Computed values

AM05 gives BeGeAs2 (space group Cm, No. 8) a density of states N(E) averaged over approximately EF ± 0.4 eV of 0.067 states/eV per atom.
PBEsol predicts that Si4GeC (space group Pm, No. 6) has a density of states N(E) averaged over approximately EF ± 0.4 eV of 0.226 states/eV per atom.
PBEsol gives an As-for-Si substitution (site 2 of 3) in ordered IrGe0.25Si0.75 (space group Pmc21, No. 26) (16.7% As doping) a density of states N(E) averaged over approximately EF ± 0.4 eV of 0.399 states/eV per atom.
PBE gives a Ge-for-Al substitution in MgAl (space group R-3m, No. 166) (substituted fraction x = 1/16) a density of states N(E) averaged over approximately EF ± 0.4 eV of 0.434 states/eV per atom.